{"formula": "Ir2HgGa", "sg": "P4/mmm, #123", "xc": "r2SCAN", "remark": "doubtful: two programs disagree under PBEsol", "589 nm refractive index": 2.853, "k (193 nm)": 1.824}
{"formula": "Pb6S2SeTe3", "sg": "C2/m, #12", "case": "(001) in-plane biaxial strain of +1.5%", "xc": "LAK", "remark": "doubtful", "589 nm refractive index": 5.863}